| Compound | Symmetry | System | Functional | Remark | Result |
|---|---|---|---|---|---|
| monoclinic hafnium(IV) oxide | P2₁/c | defect pair of a titanium dopant on a hafnium site and a carbon dopant on an oxygen site | HSE06 hybrid DFT | C_O–Ti_Hf(+6) may not be converged | total magnetisation (charge state +6) 0 Bohr magnetons |
| HfZrO4 | Pc | C on O's site next to interstitial H, an ordered alloy | HSE06 hybrid DFT | - | total magnetisation (charge state +5) 0 Bohr magnetons; total magnetisation (charge state +3) 0 Bohr magnetons; total magnetisation (charge state +1) 0 Bohr magnetons; total magnetisation (charge state -1) 0 Bohr magnetons; total magnetisation (charge state -3) 0 Bohr magnetons |
| monoclinic zirconium(IV) oxide | P2₁/c | gallium dopant on a zirconium site | HSE06 hybrid DFT | - | total magnetisation (charge state 0) 1 Bohr magnetons; total magnetisation (charge state -1) 0 Bohr magnetons |
| wurtzite AlN | P63mc | Li on Al's site next to Mg on Al's site | HSE06 hybrid DFT | - | total magnetisation (charge state -1) 2 Bohr magnetons; total magnetisation (charge state -2) 1 Bohr magnetons; total magnetisation (charge state -3) 0 Bohr magnetons |
| diamond cubic Si | Fd-3m | interstitial Fe | HSE06 hybrid DFT | - | total magnetisation (charge state +1) 3 Bohr magnetons; total magnetisation (charge state 0) 2 Bohr magnetons |
| α-quartz SiO2 | P3221 | Mg on Si's site | HSE06 hybrid DFT | - | total magnetisation (charge state -1) 1 Bohr magnetons; total magnetisation (charge state -2) 0 Bohr magnetons |
| α-aluminum(III) oxide | - | defect pair of a lanthanum dopant on an aluminum site and a fluorine dopant on an oxygen site | HSE06 hybrid DFT | - | total magnetisation (charge state +2) 1 Bohr magnetons; total magnetisation (charge state +1) 0 Bohr magnetons; total magnetisation (charge state -1) 0 Bohr magnetons |
| tungstenite (tungsten(IV) sulfide) | P6₃/mmc | defect pair of the hydrogen interstitial and a tungsten vacancy | HSE06 hybrid DFT | another spin is within 0.1 eV | total magnetisation (charge state -1) 2 Bohr magnetons |
| gallium mononitride (GaN) | - | carbon dopant on a gallium site | HSE06 hybrid DFT | - | total magnetisation (charge state +2) 1 Bohr magnetons; total magnetisation (charge state +1) 0 Bohr magnetons |
| zinc-blende GaAs | F-43m | Se on As's site next to a vacancy of As | HSE06 hybrid DFT | the host may rearrange around Se_As–v_As(0); Se_As–v_As can rearrange into a lower defect | total magnetisation (charge state 0) 0 Bohr magnetons |
| bixbyite diindium trioxide | Ia-3 | defect pair of a silicon dopant on an indium site and a germanium dopant on an indium site | HSE06 hybrid DFT | - | total magnetisation (charge state +2) 0 Bohr magnetons |
| 4H-carborundum | P6₃mc | defect pair of the fluorine interstitial and antisite carbon on the silicon sublattice | HSE06 hybrid DFT | the host may rearrange around C_Si–F_i(+1); C_Si–F_i can rearrange into a lower defect | total magnetisation (charge state +1) 0 Bohr magnetons |
| monoclinic indium gallium zinc oxide (InGaZnO₄) | P2/m | defect pair of a nitrogen dopant on an oxygen site and a nitrogen dopant on an oxygen site, ordered mixed crystal | HSE06 hybrid DFT | N_O–N_O(+3) may not be converged | total magnetisation (charge state +3) 1 Bohr magnetons |
| tetragonal hafnium(IV) silicate (HfSiO₄) | I4₁/amd | nitrogen dopant on an oxygen site | HSE06 hybrid DFT | N_O(+5) may not be converged; the host may rearrange around N_O(+5) | total magnetisation (charge state +5) 0 Bohr magnetons |
| monoclinic gallium sesquioxide | - | defect pair of a nitrogen dopant on an oxygen site and a calcium dopant on a gallium site | HSE06 hybrid DFT | Ca_Ga–N_O(+1) has rearranged away from the named sites; the host may rearrange around Ca_Ga–N_O(+1) | total magnetisation (charge state +1) 1 Bohr magnetons |
| alpha-beryllium monoxide | - | defect pair of a fluorine dopant on an oxygen site and a boron dopant on a beryllium site | HSE06 hybrid DFT | B_Be–F_O can rearrange into a lower defect | total magnetisation (charge state +2) 0 Bohr magnetons; total magnetisation (charge state +1) 1 Bohr magnetons; total magnetisation (charge state 0) 0 Bohr magnetons; total magnetisation (charge state -1) 1 Bohr magnetons; total magnetisation (charge state -2) 0 Bohr magnetons |